First-principles data

Within DFT-r2SCAN, an O atom (bonded to 1 In and 2 Ga; 2.77 Å from the defect) at an O vacancy with one H 2.1 Å away (charge -1; as H on metal; the missing O was bonded to 1 In and 2 Ga; the metals nearest to the vacant site are Ga at 1.4 Å, In at 1.7 Å, Ga at 2.5 Å, Ga at 3.4 Å and Ga at 3.4 Å) in amorphous In-Ga mixed oxide with a molar In-to-Ga ratio of 1:1 (remark: such values missed their lab check; a learned potential made the glass; the structure isn't a minimum in HSE06; metals trap two of the electrons, and in HSE06 such forms are almost never as stable as charge +1) is found to have a C_Q (e²qQ/h) of ¹⁷O of 5.79 MHz and an EFG tensor asymmetry of 0.28.
An O atom (bonded to 1 In and 3 Zn; 2.66 Å from the defect) at an O vacancy with one H 3.9 Å away (charge -1; as H on metal; the missing O was bonded to 1 In and 3 Zn; the metals nearest to the vacant site are Zn at 1.5 Å, Zn at 1.7 Å, Zn at 1.8 Å, Zn at 2.6 Å and Zn at 2.9 Å) in amorphous In-Zn oxide (In:Zn = 1:3) was studied in LAK on r²SCAN geometries (remark: such values missed their lab check; a learned potential made the glass; metals trap two of the electrons, and in HSE06 such forms are almost never as stable as charge +1), where its C_Q (e²qQ/h) of ¹⁷O equals -2.43 MHz.
An O atom (bonded to 3 In at 2.14 to 2.15 Å) in non-crystalline In₂O₃ (defect-free, quenched sample 7) was studied in LAK on r²SCAN geometries (remark: such values missed their lab check; a learned potential made the glass; the sign means little, as η is near 1), where its C_Q (e²qQ/h) of ¹⁷O equals 2.99 MHz.
Within DFT-r2SCAN, an O atom (bonded to 1 In, 1 Ga and 1 Zn; 2.57 Å from the defect) at interstitial H (charge +1; as a hydroxyl; nearest metals Ga at 2.3 Å, Ga at 2.4 Å, In at 2.8 Å, Ga at 2.9 Å and In at 3.0 Å) in amorphous indium gallium zinc oxide with an atomic ratio of In:Ga:Zn = 1:2:1 (remark: such values missed their lab check; a learned potential made the glass; includes a lasting rearrangement of the glass) is found to have a C_Q (e²qQ/h) of ¹⁷O of 4.08 MHz and an EFG tensor asymmetry of 0.68.
Within LAK on r²SCAN geometries, an O atom (bonded to 1 Ga and 2 Zn; to 1 Ga and 3 Zn without the defect; 2.51 Å from the defect) at an O vacancy (charge +2; the missing O was bonded to 1 In, 1 Ga and 1 Zn; nearest metals Zn at 2.7 Å, Zn at 2.7 Å, Ga at 2.8 Å, In at 3.1 Å and Ga at 3.6 Å) in amorphous indium gallium zinc oxide with an atomic ratio of In:Ga:Zn = 2:1:2 (remark: such values missed their lab check; a learned potential made the glass; includes a lasting rearrangement of the glass; the sign means little, as η is near 1) is found to have a C_Q (e²qQ/h) of ¹⁷O of 4.69 MHz.
Within DFT-r2SCAN, an O atom (bonded to 3 Ga; 3.82 Å from the defect) at an O vacancy holding one H (charge +1; as H on metal; the missing O was bonded to 3 Ga; nearest metals Ga at 1.8 Å, Ga at 1.9 Å, Ga at 2.2 Å, Ga at 3.6 Å and Ga at 3.8 Å) in amorphous In-Ga oxide (In:Ga = 1:5) (remark: such values missed their lab check; a learned potential made the glass) is found to have a C_Q (e²qQ/h) of ¹⁷O of 5.25 MHz and an EFG tensor asymmetry of 0.54.
Within DFT-r2SCAN, an O atom (bonded to 2 Ga and 1 Zn; 3.47 Å from the defect) at interstitial H (charge +1; as a hydroxyl; nearest metals Ga at 2.4 Å, Zn at 2.4 Å, Ga at 2.6 Å, Ga at 3.1 Å and Ga at 3.3 Å) in amorphous Ga-Zn oxide (Ga:Zn = 2:1) (remark: such values missed their lab check; a learned potential made the glass) is found to have a C_Q (e²qQ/h) of ¹⁷O of 4.92 MHz and an EFG tensor asymmetry of 0.84.
Within LAK on r²SCAN geometries, an O atom (bonded to 2 In and 2 Zn; 3.04 Å from the defect) at an O vacancy (charge +2; the missing O was bonded to 2 In and 1 Zn; nearest metals In at 2.3 Å, In at 2.5 Å, Zn at 2.8 Å, Ga at 2.9 Å and Ga at 3.0 Å) in amorphous indium gallium zinc oxide with an atomic ratio of In:Ga:Zn = 2:1:3 (remark: such values missed their lab check; a learned potential made the glass) is found to have a C_Q (e²qQ/h) of ¹⁷O of 3.62 MHz.
Within LAK on r²SCAN geometries, an O atom (bonded to 3 In and 1 Zn at 2.02 to 2.20 Å) in amorphous In-Zn oxide (In:Zn = 5:1) (defect-free, quenched sample 5) (remark: such values missed their lab check; a learned potential made the glass; the sign means little, as η is near 1) is found to have a C_Q (e²qQ/h) of ¹⁷O of 1.24 MHz.
Within DFT-r2SCAN, an O atom (bonded to 3 In and 1 Ga; 3.59 Å from the defect) at interstitial H (charge -1; as H on metal; nearest metals In at 1.8 Å, Zn at 2.7 Å, In at 2.9 Å, In at 3.3 Å and Ga at 3.3 Å) in amorphous indium gallium zinc oxide with an atomic ratio of In:Ga:Zn = 10:1:1 (remark: such values missed their lab check; a learned potential made the glass; the structure isn't a minimum in HSE06; usually not the lowest form at this charge) is found to have a C_Q (e²qQ/h) of ¹⁷O of -2.31 MHz and an EFG tensor asymmetry of 0.33.
An O atom (bonded to 4 Zn; 3.26 Å from the defect) at interstitial H (charge -1; as H on metal; nearest metals Zn at 1.7 Å, Zn at 1.7 Å, Ga at 2.9 Å, Zn at 3.2 Å and Zn at 3.2 Å) in amorphous Ga-Zn oxide (Ga:Zn = 1:5) was studied in HSE06 on r²SCAN geometries (remark: such values missed their lab check; a learned potential made the glass; usually not the lowest form at this charge), where its C_Q (e²qQ/h) of ¹⁷O equals -1.86 MHz.
An O atom (bonded to 1 In and 2 Ga; to 3 Ga without the defect; 3.79 Å from the defect) at an O vacancy holding one H (charge -1; as H on metal; the missing O was bonded to 1 In, 1 Ga and 2 Zn; nearest metals Zn at 1.9 Å, Zn at 2.0 Å, Ga at 2.2 Å, In at 2.2 Å and Ga at 3.4 Å) in amorphous In-Ga-Zn oxide (In:Ga:Zn = 1:4:1) was studied in LAK on r²SCAN geometries (remark: such values missed their lab check; a learned potential made the glass; metals trap two of the electrons, and in HSE06 such forms are almost never as stable as charge +1; includes a lasting rearrangement of the glass), where its C_Q (e²qQ/h) of ¹⁷O equals 5.32 MHz.